We ran SOGGA on TaMoNb4W10 [Amm2] (remark: doubtful: it includes the strain energy of another functional's geometry) and found that its energy of mixing from TaNb2W5 and MoNb2W5 in the Cmcm structure is -0.474 meV/atom.